* film of trigonal PtSe2(0001) on cubic CeO2(111): r2SCAN+rVV10 shortest nearest-neighbor distance across the interface 3.23 Å, interface dipole barrier -0.16 eV